First-principles data

crystal, space group, case, theory, calculated lowest direct bandgap [eV], experimental value
21R-SiC, -, (0001) in-plane biaxial strain of -1%, DFT-PBEsol, 2.833, "unstrained SiC (cubic, F-43m): smallest direct gap 6.0 eV (300 K)"
Cd2SnGeO6, R3, -, PBEsol0, 3.222, -
defect chalcopyrite CdGa2Se4, -, -, HSE06@PBE, 2.106, smallest direct gap 2.5 eV (photoconductivity)
ordered AlAs0.625Sb0.375, Cm, -, DFT-r2SCAN, 1.127, -